Simulation summary

MgHfO₃ (R3̄) by r²SCAN+D3(BJ) -> static dielectric constant 14
Hf3PtS7Te (R3m) by DFT-r2SCAN (remark: without LO-TO splitting) -> highest zone-center phonon frequency 342 cm⁻¹
Ba₂AlTaO₆ (P4/mmm) by DFT-PBEsol -> theoretical band gap 0.9 eV
SnSiO₄ (P222₁) by DFT-HSE06 -> formation energy -2.1 eV per atom
Ca₂LaC₂ (R3̄m) by HSE12 -> theoretical band gap 0.0 eV
Ca₂LaRuO₆ (P1̄), with the lattice vectors of Ba₂LaRuO₆ by DFT-PBEsol -> net magnetic moment 0.3 μB per atom
TaW₃ (Immm) by OFR2 -> density of states within about 0.2 eV of the Fermi level 0.358 states/eV per atom, mean Fermi velocity 7.827 10⁵ m/s
CaSiN₂ (I4̄2d), 15 GPa by HISS -> theoretical band gap 6.3 eV [experiment: CaSiN2 (orthorhombic, Pbca) at ambient pressure: optical gap 4.16 eV (approximate value, diffuse reflection spectrum)]